Crystal; Case; Theory; net unpaired spin inside the atomic Voronoi polyhedron [electrons]; l = 0 projected spin population in the atom's PAW sphere [electrons]; p-orbital spin population in the atom's PAW sphere [electrons]; d-orbital spin population in the atom's PAW sphere [electrons]
diamond cubic Si; As interstitial (Asᵢ), charge 0, spin 1/2, about Cs symmetry, nucleus: Si with 1 As at 2.27 Å and 3 Si at 2.31 to 2.36 Å, 2.27 Å from the atom with the most spin; HSE; 0.013; -0.002; -0.007; 0.006